Computed values

Within r2SCAN-D4//ωB97X-D3(BJ), the gas-phase ion-pair formation e⁻ + Rh(MeCp)(C2H4) → Rh(MeCp)⁻ + C2H4⁺ + e⁻ (remark: not checked against measurements) is found to have a thermodynamic energy threshold E_thr at 0 K of 11.56 eV.

Within CCSD(T)//ωB97X-D3(BJ), the gas-phase ion-pair formation e⁻ + PEt3 → PEt2⁻ + C2H5⁺ + e⁻ (remark: not checked against measurements) is found to have a thermodynamic energy threshold E_thr at 0 K of 10.30 eV.

H⁻ production by DEA to gas-phase TaHCl with TaCl as the neutral fragment was studied in PBE0-D3(BJ)//ωB97X-D3(BJ) (remark: not checked against measurements; includes a large, rough spin-orbit shift; a ground state's spin is unsure), where its thermodynamic energy threshold E_thr at 0 K equals 2.43 eV.

the gas-phase dissociative ionization e⁻ + SiF2(SMe) → SiF2⁺ + SMe + 2 e⁻ was studied in r2SCAN-D4//ωB97X-D3(BJ) (remark: not checked against measurements), where its thermodynamic energy threshold E_thr at 0 K equals 12.35 eV.

the gas-phase dissociative ionization e⁻ + TeHI → TeI⁺ + H + 2 e⁻ was studied in r2SCAN-D4//ωB97X-D3(BJ) (remark: not checked against measurements), where its thermodynamic energy threshold E_thr at 0 K equals 10.75 eV.

gas-phase dissociative attachment (e + Ru(C4H6)(CO) → CO + Ru(C4H6)⁻) (ligand: butadiene) was studied in CCSD(T)//ωB97X-D3(BJ) (remark: not checked against measurements; some of this molecule's thresholds have a large triples correction), where its thermodynamic energy threshold E_thr at 0 K equals 1.76 eV.

Within CCSD(T)//ωB97X-D3(BJ), the dipolar dissociation (DD) channel e⁻ + SiF2(NCO) → [NCO]⁻ + [SiF2]⁺ + e⁻ (gas phase) (remark: not checked against measurements) is found to have a thermodynamic energy threshold E_thr at 0 K of 10.15 eV.

the dipolar dissociation (DD) channel e⁻ + ZnF(OH) → [OH]⁻ + [ZnF]⁺ + e⁻ (gas phase) was studied in CCSD(T)//ωB97X-D3(BJ) (remark: not checked against measurements), where its thermodynamic energy threshold E_thr at 0 K equals 11.83 eV.